{"compound": "InGaAlAs3", "space_group": "Cm", "system": "+0.5% uniaxial strain along [001]", "method": "PBEsol", "hole mass (harmonic mean over directions) [m_e]": 0.089, "energy relative to the unstrained cell [meV/atom]": 0.114, "uniaxial stress, positive in tension [GPa]": 0.327}
{"compound": "Cd5HgS2Se4", "space_group": "P3m1", "method": "PBE+D3", "hole mass (harmonic mean over directions) [m_e]": 0.191}